Calculated properties

We ran optB88-vdW on HfZr3O8 (Cmmm, No. 65) and found that its computed E_g^dir is 3.446 eV.